First-principles data

Crystal	Space group	Method	Remark	Result
AlPO₄ (aluminum phosphate)	I4̄3d	r²SCAN+rVV10	-	energy above the convex hull of competing phases 27 meV atom⁻¹
Na₂Ni₃As₃	P6̄m2	r²SCAN+rVV10, from the Fermi surface	-	mean plasma energy ħω_p 3.29 eV
SrLuCuTe₃	Cmcm	an independent-particle absorption spectrum (r²SCAN+rVV10, shifted to HSE06's gap)	-	birefringence (λ = 589 nm) 0.032; refractive index at 589 nm 3.25; theoretical offset of the absorption edge above E_g 0.74 eV
CuScAlO₄	Cm	DFT (r2SCAN)	-	density 4.44 g/cm³; energy above the convex hull of competing phases 111 meV atom⁻¹; energy of cohesion 5.93 eV per atom; DOS at E_F 0.18 per eV per atom
elpasolite Cs2KInF6	Fm-3m	hybrid DFT (HSE06)	-	theoretical band gap 7.82 eV
Cs₂Ni₃S₄	Fmmm	r²SCAN+rVV10 with independent particles and HSE06's gap, where absorption reaches 1 per μm	by direct transitions alone, 0.41 eV above the indirect gap	E(α = 1 μm⁻¹) 2.82 eV
NaFeAs (sodium iron arsenide)	P4/nmm	DFT (r2SCAN)	-	DOS effective mass of electrons m_de 2.81 mₑ; minimum directional electron effective mass 1.82 mₑ; maximum directional electron effective mass 2.30 mₑ; energy separation to the next conduction band at the CBM 0.16 eV; DOS effective mass m_d* for holes 1.97 mₑ; lowest hole effective mass in any crystal direction 0.62 mₑ
Ta₂NiH₂	I4̄	DFT (r2SCAN)	-	E_form -0.17 eV per atom